First-principles data

compound & symmetry & case & functional & remark & result & experiment \\
\hline
CoZnPt2O4 & No. 10 & -3% isotropic strain within the (100) plane & DFT-PBEsol & - & volume 10.3 Å³/atom & - \\
Zr3HfC2Ge2 & No. 35 & - & SevenNet-0 (machine-learned potential) & doubtful: it relaxed to a cell whose proportions differ from the given one's by over 8% & energy of formation -0.24 eV/atom & - \\
BaTi2SnO6 & P4/mmm & on the lattice of SrTi2SnO6 & DFT-r2SCAN & doubtful & mean electron mass 0.65 m_e & - \\
ScBi2FeO6 & R3 & at 20 GPa & DFT-PBEsol & - & density of states within about 0.2 eV of the Fermi level 0.418 states/eV per atom; spin polarisation near the Fermi level -99.96 %; largest spin moment on one atom 0.877 μB & - \\
Si3Ge5 & No. 6 & +2% biaxial strain in (010), no Poisson relaxation & PET-MAD-S 1.6 (machine-learned potential) & - & energy relative to the unstrained cell 9.544 meV/atom; mean in-plane stress, positive in tension 3.356 GPa & - \\
AuNiSn2 & P-3m1 & - & PET-OMat-S (machine-learned potential) & - & volume 20.2 Å³/atom & - \\
ZnCdMgS3 & No. 156 & - & GW (G0W0@PBE) & - & theoretical band gap 2.76 eV & - \\
GaCuSSe & No. 9 & pressure: 8 GPa & DFT-PBE & - & mean electron mass 0.12 m_e & - \\
magnesium metasilicate (MgSiO3) & No. 12 & +3% biaxial strain in (100), no Poisson relaxation & rigid-ion Morse (force field) & - & lowest optical phonon at the zone centre (negative if imaginary) 152.0 cm⁻¹ & - \\
InYN2 & No. 164 & - & DFT-HSE06 & - & theoretical band gap 1.81 eV & - \\
antiperovskite Mn3PdN & Pm-3m & no spin & DFT-r2SCAN & - & density of states within about 0.4 eV of the Fermi level 1.395 states/eV per atom & - \\
anatase titanium dioxide & - & initial structure: anatase & MACE-MPA-0 (machine-learned potential) & - & energy of formation -3.21 eV/atom & formation enthalpy = -939.7 kJ/mol (anatase, 298 K) \\
Ti2PbSnO6 & No. 99 & - & DFT-PBE & - & theoretical smallest direct gap 2.176 eV & - \\
Sr2NaO6I & No. 225 & - & MACE-MPA-0 (machine-learned potential) & - & energy of formation -1.95 eV/atom & - \\
Ti2SrSnO6 & No. 99 & - & LAK & doubtful: it includes the strain energy of another functional's geometry & energy of formation -2.97 eV/atom & - \\
GaInSSe & - & two-dimensional (2D) nanosheet & DFT-r2SCAN & doubtful & ionization energy 6.12 eV & - \\